Calculated properties

- PtS2, neutral S vacancy in a sheet, 36-atom cell: DFT-r2SCAN (remark: doubtful) electron affinity 5.1 eV
- A15 GaNb₃: DFT-HSE06 density of states within about 0.4 eV of the Fermi level 1.009 states/eV per atom
- Sc₂TaNbO₈ (scandium tantalum niobium oxide) (#3): HSEsol calculated widest gap near the Fermi level 5.265 eV, calculated gap between filled and empty levels 5.265 eV
- Cd₄S₃Se₂Zn (#8), (010) surface, 6.2 Å thick: DFT-HSE06 surface energy 0.4 J/m²
- ordered VSe₁.₇₅S₀.₂₅ (#156): r²SCAN+D3(BJ) (remark: doubtful: it includes the strain energy of another functional's geometry) formation energy -0.9 eV per atom
- Se₂TeZn₃ (#119), (100) surface, 6.1 Å thick: DFT-HSE06 calculated band gap 2.5 eV
- Nb₈Mn₅Fe₃ intermetallic (#221): DFT (LDA) density of states within about 0.4 eV of the Fermi level 0.912 states/eV per atom, spin polarisation near the Fermi level 24.31 %, largest spin moment on one atom 0.876 μB
- YScInN₃ (yttrium scandium indium nitride) (#129), (100) surface, 9.9 Å thick: DFT (LDA) (remark: doubtful: it includes the strain energy of another functional's geometry) surface energy 2.2 J/m²
- AsLa₂Se (#141), (001) surface, 9.1 Å thick: DFT-HSE06 (remark: doubtful: it includes the strain energy of another functional's geometry) surface energy 0.6 J/m²
- K₂AlGaSe₄ (potassium aluminum gallium selenide) (#5): AM05 formation energy -1.0 eV per atom
- Ba6Se4S (C2/m): DFT-r2SCAN energy of mixing from Ba6S5 and Ba6Se5 in the C2/m structure 2.670 meV/atom
- Ti₆Ru₅Ir intermetallic (#71): DFT-PBEsol bulk modulus 238 GPa
- KNaAl₂Si₂ (potassium sodium aluminum silicide) (#99), neutral Na monovacancy, relative to the pure elements, supercell of 48 atoms: DFT (LDA) (remark: doubtful: it includes the strain energy of another functional's geometry) formation energy 0.9 eV
- C14 Cr₂Ti (#194), Pd incorporated on the Cr sublattice (6-fold site), 1/24 substitution: DFT-HSE06 substitution energy -1.1 eV
- Cd₅MgS₂Se₄ (#146), In incorporated on the Cd sublattice (next to 1 S and 3 Se), 1/10 substitution: DFT-r2SCAN substitution energy 1.1 eV
- SnTe₂ (tin telluride) (#186), Bi incorporated on the Sn sublattice, 1/8 substitution: DFT (LDA) (remark: doubtful: it includes the strain energy of another functional's geometry) substitution energy 0.1 eV